DFT results

## adsorbate-free Rh (111) facet, O atom (bonded to 2 O, and to Rh of the surface) of intact adsorbed O3, adsorbate coverage of 1.01 per nm²
RPBE ΔSCF on r2SCAN+rVV10 geometries results
remark: at best metastable, as a reacted form is lower
core-level O 1s binding energy (from the Fermi level, calibrated to one measured line): 532.99 eV

## Si(100)-(2×1), with one OH and one H on each dimer, and every OH on the same side of the row, F atom (bonded to Si of the surface; accepting an H bond from O) of reacted NF3 (split into N (on Si) and 3 × F (on Si)), coverage 0.85 per nm²
r2SCAN ΔSCF on r2SCAN+rVV10 geometries results
remark: other products may be lower
core-level F 1s binding energy (from the vacuum level of the adsorbate-free surface, calibrated to one measured line): 689.42 eV

## amorphous SiO2 with 4.1 OH per nm², (1,3-cyclohexadiene)(p-cymene)ruthenium adsorbed on a full inhibitor layer of (dimethylamino)trimethylsilane (bound by SiMe3(NMe2) + H* → SiC3H9* + C2H7N; 2.8 per nm²), less one molecule per cell,, 1.45 nm² cell
transition-state theory on r2SCAN+rVV10 results
remark: not checked against measurements; one patch of a glass that a learned potential made; the slab has a lower form; with estimated vibrations
Arrhenius activation energy of molecular desorption (250 °C): 0.79 eV
log10 of the prefactor of molecular desorption in s⁻¹ (250 °C): 18.9
log10 of the rate constant of molecular desorption in s⁻¹ (150 °C): 9.5
log10 of the rate constant of molecular desorption in s⁻¹ (250 °C): 11.3
log10 of the rate constant of molecular desorption in s⁻¹ (350 °C): 12.5

## conversion of adsorbed CH3OH and adsorbed iodine into adsorbed CH3O and adsorbed HI on Mo(110)
RPBE//rev-vdW-DF2 results
remark: not checked against measurements
reaction energy (each species adsorbed separately): 1.08 eV

## Pca2_1 ZrO2 (001) slab in vacuum (6 cation layers), polar axis c, with 1 × (O added as a peroxide) on each face per 27 Å² cell, faces named by its polarization as cut
HSE06 on r2SCAN+rVV10 geometries results
remark: not checked against measurements; the film left that phase as it relaxed, and what it became depends on the search
excess energy per surface area (mean of both faces, relative to the crystal and free O2 at 0 K): 1.493 J/m²
energy relative to the bulk monoclinic (P21/c) phase and free O2 at 0 K: 477.3 meV per cation
vacuum level at the polarization's positive face minus that at its negative face: -0.13 eV

## Ir(111) slab with a p(2×2) array of O adatoms in threefold fcc positions (¼ monolayer), Zr atom (bonded to 4 Cl, and to O and Ir of the surface) of intact adsorbed ZrCl4, adsorbate coverage of 0.98 per nm²
r2SCAN ΔSCF on r2SCAN+rVV10 geometries results
remark: not checked against measurements; less sure for a transition metal in a compound
core-level Zr 3d5/2 binding-energy shift (relative to Zr bonded to 4 Cl in gaseous ZrCl4, after adding the adsorbate-free surface's work function): -2.59 eV
initial-state part of the Zr 3d5/2 shift (relative to Zr bonded to 4 Cl in gaseous ZrCl4, after adding the adsorbate-free surface's work function): 0.06 eV
final-state (screening) part of the Zr 3d5/2 shift (relative to Zr bonded to 4 Cl in gaseous ZrCl4, after adding the adsorbate-free surface's work function): -2.65 eV

## interstitial H at the metastable form of the coincidence interface of tetragonal MoSi2(110) with O-terminated α-quartz SiO2(0001), solute coverage 1 atom per 1.59 nm², 9:7 coincidence cell, 19° rotation, SiO2 strained 4.4% and 4%
RPBE results
remark: the same calculation in r2SCAN missed its lab check; an idealized interface, with no sites tried inside the SiO2; the partner has distorted; the clean interface may be only metastable; the fracture surfaces are metastable; the conductor would break within itself first; the bare oxygen-rich face may have a lower form
Rice-Wang change in the work of separation per solute atom (negative if embrittling) (solute on the MoSi2 fracture surface): -0.07 eV

## clean strained-Si (001) surface (2×1, −3.0% in-plane strain), reaction Te (adatom) + Si (top layer) → Te (top layer) + Si (adatom) (an adatom's exchange into the top layer), periodic surface cell, 2.22 nm²
r2SCAN+rVV10 results
remark: not checked against measurements
activation barrier: 1.82 eV
reverse barrier: 0.81 eV

## CO on unpassivated amorphous InGaZnO4, coverage 0.86 × 10¹⁴ cm⁻², molecular state
r2SCAN+rVV10 results
remark: one small patch, and a learned potential made the glass; a bond of the surface opens
deformation energy of the surface: 2.51 eV
deformation energy of the adsorbate: 0.26 eV
interaction energy of the deformed adsorbate and surface: -3.90 eV
nonlocal dispersion term of the adsorption energy: -0.09 eV
zero-point energy change on adsorption: 0.11 eV
highest harmonic wavenumber of the adsorbate: 1760 cm-1

## H* on Al/Sc-terminated Al3Sc(111)
optB88-vdW//rev-vdW-DF2 results
remark: the same calculation in rev-vdW-DF2 missed its lab check
formation energy (against H2(g)): -0.43 eV

## tetragonal (P42/nmc) ZrO2 with Sr on 3.12% of the cation sites and compensating vacancies on 1.56% of the O sites, clamped to the polar phase's (001) plane at -1% biaxial strain, in its own lowest orientation, one quasi-random Zr31SrO63 cell
r2SCAN+rVV10 results
remark: this method missed its lab check
energy relative to the polar Pca21 film: 20.5 meV per formula unit

## single In atom on suspended single-layer 1T-SnS2 with one V_S in the top face
rev-vdW-DF2 on r2SCAN+rVV10 geometries results
remark: the same calculation in r2SCAN+rVV10 missed its lab check
binding energy (at its deepest site, against the free atom, positive if bound): 2.58 eV
energy relative to the free atom (at the transition state for passing through): -0.37 eV
energy relative to an adatom on the pristine sheet (at its deepest site): -0.19 eV
energy relative to an adatom on the pristine sheet (at the transition state for passing through): 2.02 eV